Within BEEF-vdW, Zr2TiN (Immm, no. 71) (remark: doubtful: it includes the strain energy of another functional's geometry) is found to have a heat of formation of -0.89 eV/atom.